Calculated properties

At the r2SCAN+rVV10 level, a single Pt adatom on Cu(100) under 3% of biaxial tension shows an energy change upon incorporation by exchange with a surface atom of -0.510 eV.
At the optB88-vdW//rev-vdW-DF2 level, adsorbed NH on Al-terminated Ni₂Al₃(101̄1) (remark: the same calculation in rev-vdW-DF2 missed its lab check) shows a formation energy relative to NH₃(g) and H₂(g) of -1.37 eV.
According to G0W0@ωB97X-D3(BJ)//ωB97X-D3(BJ), gaseous ZnF(OH) (name: fluoro(hydroxo)zinc) has an electron binding energy of occupied level 1, numbered downward from the highest with degenerate levels taken together of 11.8 eV.
At the DFT-r2SCAN level, Co substituting Si at the Σ3 (112)[11̄0] symmetric tilt GB in Fm3̄m fluorite CoSi₂ (on an Si site 1.3 Å from the boundary plane, one antisite atom per 1.04 nm²) (remark: not checked against measurements) shows an energy change on moving the solute from a substitutional site in bulk CoSi₂ to the segregation site of -0.79 eV.